Formula & Symmetry & Theory & Result \\
\hline
ThSnCl$_{6}$ & P$\bar{3}$1c, No. 163 & r²SCAN+rVV10 & mean Bader charge (Th) 2.63 e; mean Bader charge (Sn) 1.40 e; mean Bader charge (Cl) -0.67 e \\
Zr$_{2}$TiIr$_{2}$ & Immm, No. 71 & DFT-r2SCAN & mean Bader charge (Zr) 1.60 e; mean Bader charge (Ti) 1.16 e; mean Bader charge (Ir) -2.18 e \\
C$_{8}$H$_{12}$Ag$_{2}$N$_{4}$O$_{6}$S & C2/c, No. 15 & r²SCAN+rVV10 & mean Bader charge (Ag) 0.64 e; mean Bader charge (C) 0.55 e; mean Bader charge (O) -1.37 e; mean Bader charge (N) -1.29 e; mean Bader charge (H) 0.30 e; mean Bader charge (S) 4.03 e \\
Ag$_{2}$NiVSe$_{4}$ & P$\bar{4}$2m, No. 111 & r²SCAN+rVV10 & mean Bader charge (Ag) 0.29 e; mean Bader charge (Ni) 0.40 e; mean Bader charge (V) 1.35 e; mean Bader charge (Se) -0.58 e \\
NiCuIn$_{4}$ & I4/mcm, No. 140 & DFT-r2SCAN & mean Bader charge (Ni) -0.50 e; mean Bader charge (Cu) -0.24 e; mean Bader charge (In) 0.18 e \\
TiFeCoZn & Pmmm & DFT-r2SCAN & mean Bader charge (Ti) 1.29 e; mean Bader charge (Fe) -0.35 e; mean Bader charge (Co) -0.65 e; mean Bader charge (Zn) -0.28 e \\
C$_{20}$H$_{24}$Cl$_{2}$N$_{8}$Ru & I4, No. 79 & r²SCAN+rVV10 & mean Bader charge (Ru) 1.21 e; mean Bader charge (C) 0.43 e; mean Bader charge (N) -1.29 e; mean Bader charge (H) 0.08 e; mean Bader charge (Cl) -0.63 e \\
EuScAs & I4/mmm & DFT-r2SCAN & mean Bader charge (Eu) 1.11 e; mean Bader charge (Sc) 0.94 e; mean Bader charge (As) -2.04 e \\
Y$_{4}$AuCSb & Cmcm, No. 63 & DFT-r2SCAN & mean Bader charge (Y) 1.67 e; mean Bader charge (Au) -2.40 e; mean Bader charge (C) -2.28 e; mean Bader charge (Sb) -2.00 e \\
Co$_{2}$NiGa$_{8}$ & Cmmm, No. 65 & DFT-r2SCAN & mean Bader charge (Co) -0.54 e; mean Bader charge (Ni) -0.39 e; mean Bader charge (Ga) 0.18 e \\
Ni$_{2}$CoSe$_{2}$ & Ibam, No. 72 & DFT-r2SCAN & mean Bader charge (Ni) 0.33 e; mean Bader charge (Co) 0.25 e; mean Bader charge (Se) -0.45 e \\
Rb$_{3}$K$_{2}$NaI$_{6}$ & C2/m, No. 12 & r²SCAN+rVV10 & mean Bader charge (Rb) 0.82 e; mean Bader charge (K) 0.83 e; mean Bader charge (Na) 0.88 e; mean Bader charge (I) -0.83 e \\
SnAs$_{3}$ & Pmm2, No. 25 & DFT-r2SCAN & mean Bader charge (Sn) 0.71 e; mean Bader charge (As) -0.24 e \\
Sc$_{2}$VTe$_{4}$ & Cm, No. 8 & r²SCAN+rVV10 & mean Bader charge (Sc) 1.66 e; mean Bader charge (V) 1.10 e; mean Bader charge (Te) -1.10 e \\
PbRuF$_{7}$ & P$\bar{1}$, No. 2 & r²SCAN+rVV10 & mean Bader charge (Pb) 1.68 e; mean Bader charge (Ru) 2.54 e; mean Bader charge (F) -0.60 e \\
Ag2ScZr2S6 & P-31m & DFT-r2SCAN & mean Bader charge (Ag) 0.51 e; mean Bader charge (Sc) 1.81 e; mean Bader charge (Zr) 2.08 e; mean Bader charge (S) -1.16 e \\
Pd$_{3}$Ag & Cmmm, No. 65 & DFT-r2SCAN & mean Bader charge (Pd) -0.05 e; mean Bader charge (Ag) 0.16 e \\
SrBOF$_{3}$ & P2$_{1}$/c, No. 14 & DFT-r2SCAN & mean Bader charge (Sr) 1.75 e; mean Bader charge (B) 2.48 e; mean Bader charge (O) -1.64 e; mean Bader charge (F) -0.86 e \\
Na$_{2}$HgAuBr$_{6}$ & P1, No. 1 & r²SCAN+rVV10 & mean Bader charge (Na) 0.88 e; mean Bader charge (Hg) 0.71 e; mean Bader charge (Au) 0.47 e; mean Bader charge (Br) -0.49 e \\
YZr$_{5}$Si$_{5}$O$_{20}$(PO$_{4}$) & C222, No. 21 & DFT-r2SCAN & mean Bader charge (Y) 2.31 e; mean Bader charge (Zr) 2.77 e; mean Bader charge (Si) 3.32 e; mean Bader charge (P) 3.89 e; mean Bader charge (O) -1.53 e \\
MgPd$_{2}$P & Pnma, No. 62 & DFT-r2SCAN & mean Bader charge (Mg) 1.64 e; mean Bader charge (Pd) -0.54 e; mean Bader charge (P) -0.56 e \\
CaMg$_{14}$Hf & P4/mmm, No. 123 & DFT-r2SCAN & mean Bader charge (Ca) 1.15 e; mean Bader charge (Mg) 0.30 e; mean Bader charge (Hf) -5.31 e \\
CaCu$_{2}$F$_{6}$ & C2/m, No. 12 & r²SCAN+U & mean Bader charge (Ca) 1.71 e; mean Bader charge (Cu) 1.44 e; mean Bader charge (F) -0.77 e \\
HfS3 & P21/m & r²SCAN+rVV10 & mean Bader charge (Hf) 2.18 e; mean Bader charge (S) -0.73 e \\
LaY$_{2}$Se$_{3}$ & P$\bar{3}$m1, No. 164 & r²SCAN+rVV10 & mean Bader charge (La) 1.42 e; mean Bader charge (Y) 1.72 e; mean Bader charge (Se) -1.62 e \\
LiSrRhF$_{6}$ & P312, No. 149 & DFT-r2SCAN & mean Bader charge (Li) 0.92 e; mean Bader charge (Sr) 1.76 e; mean Bader charge (Rh) 1.67 e; mean Bader charge (F) -0.72 e \\
IrAlSi & Amm2 & DFT-r2SCAN & mean Bader charge (Ir) -2.82 e; mean Bader charge (Al) 2.11 e; mean Bader charge (Si) 0.70 e \\
TiPdPtCu & F$\bar{4}$3m, No. 216 & DFT-r2SCAN & mean Bader charge (Ti) 1.62 e; mean Bader charge (Pd) -0.58 e; mean Bader charge (Pt) -1.18 e; mean Bader charge (Cu) 0.15 e \\
CsGaH$_{3}$ & P$\bar{1}$, No. 2 & DFT-r2SCAN & mean Bader charge (Cs) 0.83 e; mean Bader charge (Ga) 0.66 e; mean Bader charge (H) -0.50 e \\
GdCuO$_{3}$ & Pnma, No. 62 & DFT-r2SCAN & mean Bader charge (Gd) 2.19 e; mean Bader charge (Cu) 1.29 e; mean Bader charge (O) -1.16 e \\
SrNiSb & P$\bar{6}$m2, No. 187 & r²SCAN+rVV10 & mean Bader charge (Sr) 1.40 e; mean Bader charge (Ni) -0.51 e; mean Bader charge (Sb) -0.89 e \\
NaTl$_{5}$Br$_{6}$ & C2/m, No. 12 & r²SCAN+rVV10 & mean Bader charge (Na) 0.88 e; mean Bader charge (Tl) 0.67 e; mean Bader charge (Br) -0.70 e \\